DFT results

bilayer of MoSiGeN4 (N-Si-N-Mo-N-Ge-N from the bottom) on MoSi2N4 sliding from AbBcBbA BaAcAaB to AbBcBbA CbBaBbC stacking, sites labeled bottom to top, uppercase for anions and lowercase for cations, strained to the same lattice parameter | LDA (remark: not checked against measurements) | peak interlayer shear stress (out of AbBcBbA BaAcAaB stacking): 1258 MPa
a bilayer of GaSe-type GaInSe2 (Se-In-Ga-Se from the bottom) on GaSe-type GaInSe2 (Se-Ga-In-Se from the bottom) sliding from AbbA BaaB to AbbA CbbC stacking, sites lettered from the bottom, anions in capitals | r²SCAN+rVV10 (remark: not checked against measurements; rough, as the fitted sliding curve is poor; the shear stress is rough) | peak interlayer shear stress (out of AbbA BaaB stacking): 269 MPa
bilayer of GaSe-type GaInSe2 (Se-Ga-In-Se from the bottom) on ZrSe2 sliding from AbC AccA to AbC BaaB stacking, sites labeled bottom to top, uppercase for anions and lowercase for cations, strained to the same lattice parameter | r²SCAN+rVV10 (remark: not checked against measurements; the shear stress is rough) | τ<sub>max</sub> out of AbC AccA stacking: 334 MPa